First-principles data

Calculations on +0%-strained GaN heterostructure with four AlN and then two GaN monolayers, a top layer of NbN and indium in plane 2 of the channel with our DFT code (PBE) (remark: planes in order from the GaN) yield a sheet density of 9.35 10¹²/cm², a least buckling of a nitride plane of 0.58 Å, a depth of the electron gas of 3.92 Å and a subband splitting of 0.793 eV.
With DFT-r2SCAN, we obtain for a (103) slab of LaIr₂Si₂ in I4/mmm a surface energy of 1.56 J/m².
Calculations on CsTl₂InCl₄ in I4mm with r2SCAN+rVV10 yield a computed least direct gap of 1.82 eV.
Calculations on 0.7 µm of AlSb, doped to 1e15 cm⁻³ with VASP (PBE) (remark: an upper limit) yield a log10 of the tunnelling current at breakdown of -20 A/cm².
With PET-MAD, on a structure that it relaxed and DFT didn't, we obtain for a (001) slab of Ba₄Pd₁₁Cd₂H₂ in C2/m an adsorption energy of CO by a learned potential, which relaxed the structure of -2.17 eV.
With VASP (PBEsol), we obtain for GaAs:C ([C] = 10^15.5 cm⁻³, growth temperature 550 °C, anion share 0.8) (remark: in holes, at the solubility limit) a log10 of the doping limit per cm³ of 16.40.
Calculations on a (001) slab of CsCaP in P4/nmm with r2SCAN+rVV10 yield a surface energy of 0.24 J/m².
Calculations on TlMgIO₆ in P312 with DFT-r2SCAN yield a density of 6.87 g/cm³, an energy above competing phases of -12 meV/atom and a cohesive energy of 3.52 eV/atom.